Computed values

compound & space group & case & theory & remark & energy of substitution [eV] \\
\hline
PbFBr & P4/nmm & Te substituting for Br, 1 in 8 & vdW-DF & doubtful: it includes the strain energy of another functional's geometry & 2.95 \\
beta-MoSi2 & P6222, no. 180 & substitutional zirconium on the molybdenum site (ZrMo), 1/9 substitution & revTPSS & doubtful: it includes the strain energy of another functional's geometry & 0.26 \\
hcp Li & - & substitutional magnesium atom (MgLi), 1/48 substitution & BLYP & - & -0.21 \\
Ga2AlN3 & P63mc, no. 186 & substitutional lead on the gallium site (PbGa) (site 1 of 2), 1/12 substitution & PW91 & doubtful: it includes the strain energy of another functional's geometry & 4.05 \\
rock-salt CdS & - & substitutional copper on the cadmium site (CuCd), 1/16 substitution & DFT (LDA) & doubtful: it includes the strain energy of another functional's geometry & 1.28 \\
InGaAl2O6 & Cm & Si substituting for In, 1 in 4 & DFT (LDA) & doubtful: it includes the strain energy of another functional's geometry & -1.54 \\
HfZr4C2N3 & Cm & F substituting for C (site 1 of 2), 1 in 6 & PET-MAD-S 1.6 (machine-learned potential) & - & -2.94 \\
GeSi3 & P3m1, no. 156 & substitutional arsenic on the germanium site (AsGe) (next to 1 Ge and 3 Si), 1/9 substitution & DFT (PBE) & - & 0.45 \\
Pt4GeSi3 & Pm, no. 6 & substitutional antimony on the silicon site (SbSi) (site 2 of 3), 1/12 substitution & DFT (PBEsol) & - & 1.33 \\
Ge3Si3N8 & R3, no. 146 & substitutional aluminum on the silicon site (AlSi), 1/6 substitution & DFT (PBE) & - & 0.68 \\
Si2CGe & P3m1, no. 156 & substitutional bismuth on the germanium site (BiGe), 1/9 substitution & DFT (PBE) & doubtful & 2.62 \\
La2Ti2O7 & Cmc21, no. 36 & substitutional vanadium on the titanium site (site 2 of 2), 1/8 substitution & r2SCAN+D3(BJ)-ATM & doubtful: it includes the strain energy of another functional's geometry & 2.12 \\
FeNi5O6 & C2/m & Li substituting for Ni (site 1 of 3), 1 in 10 & WC & not the ground state; doubtful: it includes the strain energy of another functional's geometry & -3.56 \\
diamond cubic Si & Fd-3m, no. 227 & substitutional antimony atom (SbSi), 1/54 substitution & rev-vdW-DF2 & doubtful: it includes the strain energy of another functional's geometry & 1.08 \\
WSeTe & P-6m2 & Nb substituting for W (next to 6 Te), under -0.5% of biaxial strain in the (0001) plane, 1 in 8 & optB88-vdW & doubtful: it includes the strain energy of another functional's geometry & -1.08 \\
CuPt-ordered InGaAs2 & - & substitutional mercury on the indium site (HgIn), 1/7 substitution & DFT (PBE) & - & 1.19 \\
aurostibite (AuSb2) & - & substitutional phosphorus on the antimony site (PSb), 1/16 substitution & DFT (PBEsol) & - & 0.46 \\
Cd2GaTaP4 & Pmm2, no. 25 & substitutional magnesium on the gallium site (MgGa), 1/4 substitution & MACE-MPA-0 (machine-learned potential) & - & 0.33 \\
In3GaAl2N6 & P1, no. 1 & substitutional phosphorus on the nitrogen site (PN) (site 2 of 6), 1/12 substitution & DFT (LDA) & doubtful: it includes the strain energy of another functional's geometry & 2.77 \\
La6In2CO & P4/mmm, no. 123 & substitutional nitrogen on the oxygen site (NO), 1/4 substitution & DFT (r2SCAN) & doubtful: it includes the strain energy of another functional's geometry & 2.81 \\
Al3P2As & P3m1 & Ge substituting for Al (next to 4 P), 1 in 12 & DFT (PBE) & doubtful: it includes the strain energy of another functional's geometry & 1.86 \\
vacancy-ordered double perovskite Cs2TeCl6 & - & substitutional bismuth on the tellurium site (BiTe), 1/4 substitution & DFT (PBEsol) & - & -0.31 \\
HfPtSe3Te & P3m1 & Zr substituting for Hf, 1 in 4 & PET-OMat-S (machine-learned potential) & doubtful: it includes the strain energy of another functional's geometry & -0.05 \\
InAl5N6 & P31m, no. 157 & substitutional tin on the aluminum site (SnAl) (site 1 of 2), 1/15 substitution & DFT (LDA) & doubtful: it includes the strain energy of another functional's geometry & 4.90 \\
defect chalcopyrite ZnGa2Te4 & I-4, no. 82 & substitutional lead on the gallium site (PbGa) (site 1 of 2), 1/10 substitution & AM05 & doubtful: it includes the strain energy of another functional's geometry & 1.07 \\
KCu4S3 & P4/mmm, no. 123 & substitutional phosphorus on the sulfur site (PS) (8-fold site), 1/12 substitution & SevenNet-l3i5 (machine-learned potential) & - & -0.08 \\
zinc-blende CdTe & F-43m & Bi substituting for Cd, 1 in 16 & DFT (PBEsol) & doubtful: it includes the strain energy of another functional's geometry & 1.98 \\
Cd3SSe2 & P-3m1, no. 164 & substitutional phosphorus on the sulfur site (PS), 1/4 substitution & DFT (r2SCAN) & - & 2.21 \\
HgZn2SeTe2 & Cm, no. 8 & substitutional gallium on the mercury site (GaHg), at a (10-10) biaxial strain of +4.5% (ordered structure's axes), site fraction 1/4 & DFT (r2SCAN) & - & 0.09 \\
SnSi5C6 & Cm, no. 8 & substitutional aluminum on the silicon site (AlSi) (site 3 of 5), 1/10 substitution & DFT (PBE) & doubtful: it includes the strain energy of another functional's geometry & 1.23 \\
YScIn2N4 & R3m, no. 160 & substitutional barium on the yttrium site (BaY), 1/4 substitution & SevenNet-0 (machine-learned potential) & - & 3.86 \\
InAlO3 & R32, no. 155 & substitutional lead on the indium site (PbIn), 1/8 substitution & DFT (PBE) & - & 2.66 \\